Calculated properties

PBEsol run on K2BaCuN6O12 (Fmmm, No. 69) finished: density of states within about 0.4 eV of the Fermi energy = 0.131 states/eV per atom, spin polarization near EF = -31.06 %, largest single-site spin moment (m_max) = 0.481 μB
r2SCAN run on Ba3ScNb2O9 (P-3m1, No. 164), neutral niobium monovacancy (VNb), 30-site supercell finished: density of states within about 0.4 eV of the Fermi energy = 0.652 states/eV per atom